A neutral Rh vacancy (next to 8 Al, 2 Co and 4 Rh) in RuRh3Co2Al6 [P4/mmm] (48-atom cell) was studied in r2SCAN meta-GGA, where its mean radial shift ⟨Δr⟩ of the defect's first neighbours (negative if inward) equals -0.017 angstrom and its largest atomic shift in the host crystal equals 0.031 angstrom.

Within vdW-DF, a thin (110)-oriented layer of In3Zr5 (t_film ≈ 8 Å, surface ∥ parent {101}_tet, Sn replacing the outermost In) is found to have a DOS within ~0.2 eV of EF of 1.117 states/eV per atom.